Q: What does r²SCAN+rVV10 give for the reaction O-H* + O-SiHCl2* → (O)2SiHCl* + HCl (later ligand exchange; following O-H* + SiHCl3 → O-SiHCl2* + HCl; the grafted Si is bonded to one O of the surface) on amorphous SiO2 with 4.1 OH per nm² (1.45 nm² cell) (remark: not checked against measurements; one patch of a glass that a learned potential made)?
A: The reaction energy (to the separated products) is 0.32 eV, the reaction energy (to the adsorbed products, before desorption) is -0.06 eV and the desorption energy of the gaseous product is 0.38 eV.

Q: What does harmonic transition-state theory on rev-vdW-DF2 give for the elementary step cyclo[CH2CH2CH2CH2CH]_ads → cyclo[CH2CH2CH2CHCH]_ads + H_ads at the Si-terminated CoSi2(111) surface (remark: this method missed its lab check on barriers)?
A: The log10 of the forward rate constant in s⁻¹ (200 °C) is 3.2, the log10 of the forward rate constant in s⁻¹ (300 °C) is 4.9, the log10 of the forward rate constant in s⁻¹ (400 °C) is 6.2 and the log10 of the backward rate constant in s⁻¹ (300 °C, per site at unit coverages) is 8.1.

Q: What does rev-vdW-DF2 give for MeSH adsorbed on bare Co(0001) (coverage 1.19 per nm², intact) (remark: at best metastable, as a reacted form is lower in r2SCAN+rVV10)?
A: The shortest bond from adsorbate S to surface Co is 2.20 Å.

Task: estimate the r²SCAN with semicore states result for the 36 Zn atoms in amorphous Ga-Zn oxide (Ga:Zn = 1:1) (defect-free, quenched sample 2) (remark: such values missed their lab check; a learned potential made the glass).
Answer: mean size of the quadrupole coupling C_Q of ⁶⁷Zn (over all) 23.4 MHz, mean size of the quadrupole coupling C_Q of ⁶⁷Zn (over the 30 bonded to 4 O) 22.9 MHz and mean size of the quadrupole coupling C_Q of ⁶⁷Zn (over the 5 bonded to 5 O) 21.8 MHz

Q: What does DFT-r2SCAN give for a Zn atom (bonded to 4 O; 3.35 Å from the defect) (the lower in coupling of 2 such) at an O vacancy (charge +2; the missing O was bonded to 1 In and 3 Zn; nearest metals Zn at 1.7 Å, In at 2.0 Å, Zn at 2.6 Å, Zn at 3.1 Å and Zn at 3.2 Å) in amorphous In-Zn oxide (In:Zn = 1:3) (remark: such values missed their lab check; a learned potential made the glass)?
A: The quadrupole coupling C_Q of ⁶⁷Zn is 15.8 MHz and the field-gradient asymmetry η is 0.42.

Task: estimate the LAK on r²SCAN geometries result for an O atom (bonded to 2 Ga and 1 Zn; 3.23 Å from the defect) at interstitial H (charge -1; as a hydroxyl; nearest metals Zn at 2.4 Å, Ga at 2.4 Å, Zn at 2.6 Å, Ga at 2.9 Å and Zn at 3.2 Å) in a-InGaZnO (In:Ga:Zn = 1:3:6) (remark: such values missed their lab check; a learned potential made the glass; it may ionize in a larger cell; metals trap two of the electrons, and in HSE06 such forms are almost never as stable as charge +1).
Answer: quadrupole coupling C_Q of ¹⁷O 5.75 MHz

Q: What does DFT-HSE06 give for amorphous indium gallium zinc oxide (In:Ga:Zn = 2:1:1 in atomic ratio) with interstitial oxygen (at a site where it rests at charge 0 as a peroxide ion, with O bonded to Zn at 2.06 Å, In at 2.18 Å, In at 2.40 Å, and O bonded to In at 2.16 Å, In at 2.19 Å, Zn at 2.28 Å) (remark: a learned potential made the glass; not checked against measurements, and a related check on crystals missed; one site in one model)?
A: The transition level above valence band (0/-2) is 1.32 eV.

Q: What does PBE0-D3(BJ) give for the gas-phase reaction BMe2(StBu) → BMe2(SH) + Me2C=CH2 (remark: not checked against measurements)?
A: The activation enthalpy at 298 K (one step) is 226.4 kJ/mol and the activation entropy at 298 K and 1 bar (one step) is 28 J/(mol K).